Simulation summary

crystal & space group & case & functional & remark & result & experiment \\
\hline
fluorite europium difluoride & - & - & r2SCAN & - & energy above hull (E_hull) 0.0 meV atom⁻¹; energy of cohesion 5.40 eV per atom; calculated density 6.44 g cm⁻³ & density 6.5 g/cm³ (cubic) \\
Sc2CF2 & P-3m1 & fluorine vacancy (V_F), defect formation energy minimized over growth conditions & r²SCAN+rVV10 with HSE06 band edges & - & E_form (E_F at midgap) -0.09 eV & - \\
cubic indium sesquioxide & - & vacancy–vacancy defect pair (V_In–V_O) & PBE0 & - & pairing energy (positive if bound) for (V_In-V_O)^- formed from V_In^3- + V_O^2+ 3.12 eV & - \\
LiI·2H2O & P-1 & - & r²SCAN+rVV10 & - & single-layer ionisation potential 6.37 eV; electron affinity of the monolayer 1.85 eV; geometric thickness of one layer (without vdW radii) 4.03 Å; repeat distance per layer in the bulk 6.11 Å; minimum interlayer atom–atom distance 2.60 Å & - \\
Sr2RhO4 & I4/mmm & dilute Co solute & r2SCAN & it replaces Rh & dissolution enthalpy under solute-saturated conditions 0.10 eV; volume change of the host lattice -2.4 Å³ per solute atom; magnetic moment m of the solute 2.9 μB & - \\
Cu2Zn0.25Mg0.75SiS4 & Pmn21 & random substitutional alloy & r2SCAN & - & mean nearest-neighbour Zn–S distance 2.36 Å; mean nearest-neighbour Mg–S distance 2.46 Å & - \\
Ba2Si (dibarium silicide) & Pnma & (100)-oriented surface, top layer Ba, then Ba, from the bulk band edges & r2SCAN & - & EA 1.70 eV & - \\
IrCrBr6 & C2 & - & r²SCAN+U+rVV10 & - & nearest-neighbour Ir–Br distance 2.49 Å; nearest-neighbour Cr–Br distance 2.51 Å & - \\